[DFT (r2SCAN)] bare α-MoO3(010), recoil ejection of O from the surface, kick along the outward normal to the O atom, which has 2 O-Mo bonds to the surface and lies 1.95 Å below the highest atom, 1.29 nm² cell at 0 K: mean O–Mo anchoring bond length, pre-kick = 1.97 angstrom, Bader effective charge of the struck oxygen atom before momentum transfer = -0.86 e, average QTAIM charge of the Mo atoms directly bonded to it before the impulse = 2.46 e